First-principles data

crystal & space group & method & offset of the lowest direct gap above the band gap computed with DD-r²SCANH [eV] \\
\hline
H5BNCl & Cmc21 & DD-r2SCANH & 0.19 \\
cubic ZrBaO$_3$ & - & DD-r2SCANH with spin-orbit coupling & 0.22 \\
SrAl2O4 & P21 & DD-r2SCANH with spin-orbit coupling & 0.09 \\
MoIn$_6$O$_{12}$ & R$\bar{3}$ & DD-r2SCANH with spin-orbit coupling & 0.05 \\
ZrCa$_4$N$_4$ & P$\bar{1}$ & DD-r2SCANH with spin-orbit coupling & 0.09 \\
InCuBaS$_3$ & Cmcm & DD-r2SCANH with spin-orbit coupling & 0.00 \\
MgCaF$_4$ & C2/c & DD-r2SCANH & 0.03 \\
Ga$_2$MgTe$_2$Se$_2$ & C2 & DD-r2SCANH with spin-orbit coupling & 0.00 \\